Computed values

Task: estimate the r²SCAN result for Cl substituting for Sc at the Σ5 (210)[001] symmetric tilt grain boundary in L1_2-Al3Sc (lowest-energy site, one solute atom per 1.12 nm²).
Answer: nearest Al neighbor distance of the Cl solute 2.47 angstrom, nearest Sc neighbor distance of the Cl solute 2.86 angstrom and V_Voronoi of the Cl solute 22.4 Å^3

Task: estimate the r²SCAN result for Cl substituting for Ir at the Σ3 (112)[1-10] symmetric tilt grain boundary in CsCl-type IrAl (most stable site, one solute atom per 0.88 nm²).
Answer: nearest Al neighbor distance of the Cl solute 2.29 angstrom, nearest Ir neighbor distance of the Cl solute 2.30 angstrom, Bader partial charge of the Cl impurity atom -0.95 e and V_Voronoi of the Cl solute 14.8 Å^3